We ran r2SCAN+rVV10 on CuCr2Te4 [Fd-3m] (remark: metallic, and in good metals electrons carry most of the heat) and found that its PBEsol Wiedemann-Franz electronic thermal conductivity κ_el at room temperature is 12 W/(m K), its Pugh's ratio B/G is 2.87, its longitudinal sound velocity is 3.83 km/s, its transverse sound velocity is 1.87 km/s, its v_m is 2.10 km/s, its T_D is 214 K and its minimum lattice contribution to the thermal conductivity is 0.50 W/(m K).

We ran r2SCAN meta-GGA on ZrSi2 [Cmmm] (remark: metallic, and in good metals electrons carry most of the heat) and found that its electronic thermal conductivity from the Wiedemann–Franz law at room temperature is 28 W/(m K), its Pugh's ratio B/G is 1.33, its longitudinal sound velocity is 7.36 km/s, its transverse sound velocity is 4.51 km/s, its v_m is 4.98 km/s, its T_D is 577 K and its minimum lattice contribution to the thermal conductivity is 1.4 W/(m K). Experiment gives ZrSi2 (Cmcm) a Debye temperature of 678 K.